Crystal	Symmetry	Case	Theory	Elastic strain energy [meV/atom]	Average in-plane stress (σxx + σyy)/2 (tensile > 0) [GPa]
silica	Pccn, No. 56	+2% biaxial strain in the (100) plane	non-SCC DFTB (tight binding)	6.672	4.118